Formula  Symmetry  Case  Method  Result  expt.
CF₄ phase II  -  external pressure of 1 GPa  rVV10  lowest optical phonon frequency at Γ (imaginary shown as negative) 51.64 1/cm  -
A15 V₃Au  Pm3̄n, no. 223  -  PBEsol  lowest optical phonon frequency at Γ (imaginary shown as negative) 86.06 1/cm  -
tetragonal Ca₂HgNAs  P4/mmm, no. 123  cell parameters taken from Ca₂HgNSb  PBEsol  lowest optical phonon frequency at Γ (imaginary shown as negative) 16.22 1/cm  -
monoclinic Sr₃Ca₃Pt₃Ag₂Au  C2, no. 5  (100) plane strained biaxially by -1.2%  PET-OMat-S (machine-learned potential)  lowest optical phonon frequency at Γ (imaginary shown as negative) 47.59 1/cm  -
tetragonal Pt₃Cu  I4/mmm, no. 139  -  HSE06  lowest optical phonon frequency at Γ (imaginary shown as negative) -139.1 1/cm  -
rhombohedral Cd₇S₅Se₂  R3m, no. 160  -  PBEsol  lowest optical phonon frequency at Γ (imaginary shown as negative) 20.81 1/cm; average lattice thermal conductivity at room temperature 6.652 W/mK; κL (⊥ c, 300 K) 6.840 W/mK; average κL at room temperature (isotopically pure) 6.855 W/mK  -
rock-salt BaTe  Fm-3m  +3% biaxial strain in the (110) plane  PET-OMat-S (machine-learned potential)  lowest optical phonon frequency at Γ (imaginary shown as negative) 66.16 1/cm; average lattice thermal conductivity at room temperature 3.884 W/mK; average κL at room temperature (isotopically pure) 3.956 W/mK  -
rock-salt AlN  -  (001) plane strained biaxially by -2.4%  r2SCAN+D3(BJ)-ATM  lowest optical phonon frequency at Γ (imaginary shown as negative) 374.6 1/cm; mean high-frequency relative permittivity 4.660; orientationally averaged refractive index in the long-wavelength limit 2.159; ne − no 0.046  unstrained AlN (P63mc): electronic permittivity = 4.6, refractive index = 2.15 (at 413.3 nm)